Simulation summary

GaN(0001)-2×2, N adatom structure, H-covered, neutral Sn atom on Ga's site, 1.05 nm² cell by r2SCAN+rVV10 (remark: this method missed its lab check; the polar slab has an unscreened field) -> segregation energy from the fifth atomic layer to the top atomic layer (a covered site) (negative if favourable) -0.51 eV, segregation energy from the fifth atomic layer to the top atomic layer (a site that bears an adatom) (negative if favourable) -1.71 eV